When BiZrY(100) [I4/mmm] (slab thickness = 4.3 Å) is calculated with r²SCAN+SOC (remark: doubtful: it includes the strain energy of another functional's geometry), the E<sub>surf</sub> is 1.3 J/m2. When Ru2SnPb3 [Fmm2] is calculated with PBEsol, the bulk elastic modulus is 114 GPa.